InGa<sub>2</sub>Te<sub>4</sub> (space group Pm, no. 6) by DFT-LDA -> density of electronic states g(E) within roughly 0.4 eV on either side of the Fermi level 0.201 states/eV per atom
Ta<sub>2</sub>TiSi<sub>2</sub>C<sub>5</sub> (space group P3m1, no. 156), at 20 gigapascals by HSE06 hybrid DFT -> density of electronic states g(E) within roughly 0.2 eV on either side of the Fermi level 0.230 states/eV per atom
CaPdGaGe (space group R3m) by PET-MAD-S 1.6 (machine-learned potential) (remark: without LO-TO splitting) -> highest phonon wavenumber at q = 0 (without LO–TO splitting) 230 cm-1
MoIrCo5Al (space group Amm2), -1.5% biaxial strain in the (100) plane by DFT-LDA (remark: doubtful: the average over energy may be far from the value at the Fermi level itself, and can even change the other way) -> density of electronic states g(E) within roughly 0.2 eV on either side of the Fermi level 1.214 states/eV per atom
CS<sub>2</sub> (space group Cmce, no. 64), (001) plane strained biaxially by -2.4% by HLE16 -> median energy of optical transitions 4.304 eV
In<sub>3</sub>Au<sub>2</sub>P<sub>5</sub> (space group P4/mmm, no. 123), constrained to the In<sub>3</sub>Ga<sub>2</sub>P<sub>5</sub> lattice by WC -> density of electronic states g(E) within roughly 0.2 eV on either side of the Fermi level 0.440 states/eV per atom
La2NP (space group P4/nmm) by rSCAN (remark: doubtful: the gap is so narrow that the bands may be crossed or inverted) -> computed band gap 0.08 eV
Ba<sub>2</sub>TiGeO<sub>6</sub> (space group P4/mmm, no. 123) by DFT (PBEsol) (remark: doubtful) -> m<sub>h</sub>* (harmonic average over directions) 1.100 m_0